Calculated properties

## iridium (Ir) [Fm-3m, No. 225], germanium atoms randomly occupying iridium lattice sites, 5.8 per 100 lattice sites
DFT-PBEsol results
shortest Ge–Ge distance: 2.91 Å
d_min(Ge–Ir): 2.57 Å
shortest Ir–Ir distance: 2.65 Å